Task: estimate the r2SCAN meta-GGA result for BaNiIn (C2/m, no. 12).
Answer: mean Ba Bader volume 30.0 Å^3, mean Ni Bader volume 20.3 Å^3 and mean In Bader volume 33.8 Å^3

Task: estimate the r2SCAN+U result for MgZn2Cr3O8 (R-3m, no. 166).
Answer: mean Mg Bader volume 4.4 Å^3, mean Zn Bader volume 10.6 Å^3, mean Cr Bader volume 7.3 Å^3 and mean O Bader volume 12.0 Å^3

Q: What does r2SCAN meta-GGA give for Mg7Ga4 (P-6m2, no. 187)?
A: The mean Mg Bader volume is 7.6 Å^3 and the mean Ga Bader volume is 41.6 Å^3.

Q: What does r2SCAN meta-GGA give for Fe2AlSi (P4/mmm, no. 123)?
A: The mean Fe Bader volume is 14.0 Å^3, the mean Al Bader volume is 4.7 Å^3 and the mean Si Bader volume is 10.3 Å^3.

Q: What does r2SCAN+rVV10 give for ordered Sr0.5Ca0.5At2 (P2/m, no. 10)?
A: The mean Sr Bader volume is 20.8 Å^3, the mean Ca Bader volume is 15.3 Å^3 and the mean At Bader volume is 58.8 Å^3.

Task: estimate the r2SCAN meta-GGA result for Ba3YIr2O9 (P-3m1, no. 164).
Answer: mean Ba Bader volume 21.7 Å^3, mean Y Bader volume 11.6 Å^3, mean Ir Bader volume 11.4 Å^3 and mean O Bader volume 12.3 Å^3

Task: estimate the r2SCAN meta-GGA result for Pt6AgIn8 (R-3, no. 148).
Answer: mean Pt Bader volume 23.0 Å^3, mean Ag Bader volume 17.8 Å^3 and mean In Bader volume 18.0 Å^3

Q: What does r2SCAN+rVV10 give for CaIn4Bi2 (P21/c)?
A: The mean Ca Bader volume is 15.9 Å^3, the mean In Bader volume is 29.3 Å^3 and the mean Bi Bader volume is 37.2 Å^3.

Task: estimate the r2SCAN+U result for Ca8ZnCo3Si8O28 (P-4, no. 81).
Answer: mean Ca Bader volume 12.5 Å^3, mean Zn Bader volume 10.0 Å^3, mean Co Bader volume 10.7 Å^3, mean Si Bader volume 2.9 Å^3 and mean O Bader volume 16.0 Å^3

Task: estimate the r2SCAN+rVV10 result for Bi2N2Se3 (P-1, no. 2).
Answer: mean Bi Bader volume 26.3 Å^3, mean N Bader volume 17.7 Å^3 and mean Se Bader volume 35.8 Å^3

Task: estimate the r2SCAN+rVV10 result for Cs3TcN3 (C2/m, no. 12).
Answer: mean Cs Bader volume 33.5 Å^3, mean Tc Bader volume 14.1 Å^3 and mean N Bader volume 18.5 Å^3

Q: What does r2SCAN+rVV10 give for AuGe3Te4 (Amm2, no. 38)?
A: The mean Au Bader volume is 23.2 Å^3, the mean Ge Bader volume is 19.6 Å^3 and the mean Te Bader volume is 29.7 Å^3.

Task: estimate the r2SCAN meta-GGA result for FeNi5Sb (P4/mmm, no. 123).
Answer: mean Fe Bader volume 10.1 Å^3, mean Ni Bader volume 11.9 Å^3 and mean Sb Bader volume 20.6 Å^3

Task: estimate the r2SCAN+rVV10 result for CuHgSeBr (Pmma, no. 51).
Answer: mean Cu Bader volume 15.2 Å^3, mean Hg Bader volume 25.9 Å^3, mean Se Bader volume 27.9 Å^3 and mean Br Bader volume 32.5 Å^3

Task: estimate the r2SCAN meta-GGA result for Pd4B (I41/amd, no. 141).
Answer: mean Pd Bader volume 15.7 Å^3 and mean B Bader volume 6.0 Å^3

Task: estimate the r2SCAN meta-GGA result for DyAuGe (P63mc, no. 186).
Answer: mean Dy Bader volume 16.4 Å^3, mean Au Bader volume 25.2 Å^3 and mean Ge Bader volume 20.5 Å^3